DFT results

strontium calcium lanthanum sulfide (SrCaLa2S4) in P2/m / r2SCAN+rVV10 / Sr 4d PDOS at EF (states/eV/Sr atom) 0.31 / Ca 3d PDOS at EF (states/eV/Ca atom) 0.24 / La 5d PDOS at EF (states/eV/La atom) 1.00 / La 4f PDOS at EF (states/eV/La atom) 0.15 / S 3p PDOS at EF (states/eV/S atom) 0.064